Computed values

| formula | symmetry | system | theory | remark | result |
|---|---|---|---|---|---|
| HfZrO4 (HZO) | Pc | W dopant on a Hf site, spin-3/2 center of approximate C1 symmetry in the -1 charge state, polar o-phase, Hf and Zr ordered on alternate (001) planes | DD-PBE0 on HSE06 geometries | - | net spin on all the Hf atoms 0.04 electrons; net spin on all the O atoms 0.63 electrons; net spin on all the W atoms 2.17 electrons; net spin on all the Zr atoms 0.15 electrons |
| HfSiO4 | I41/amd | Ni on Hf's site, charge 0, spin 1, about C1 symmetry | HSE | - | net spin on all the Hf atoms 0.00 electrons; net spin on all the Ni atoms 1.78 electrons; net spin on all the O atoms 0.20 electrons; net spin on all the Si atoms 0.01 electrons |
| HfO2 | Pca21 | Ti on Hf's site next to a vacancy of O, charge -1, spin 1/2, on the O site with 4 Hf at a mean 2.18 Å, about C1 symmetry | PBEsol on HSE06 geometries | the electron may be partly the host's own | net spin on all the Hf atoms 0.10 electrons; net spin on all the O atoms 0.13 electrons; net spin on all the Ti atoms 0.77 electrons |